Within r2SCAN, Ba$_{2}$F$_{2}$O$_{2}$ (C2/m, No. 12) is found to have a formation energy of -3.12 eV/atom.

Within r2SCAN+rVV10, EuTe2 (P4/nmm) (remark: the magnetic order is undecided) is found to have a size of the spin polarisation at Fermi level of 75 %.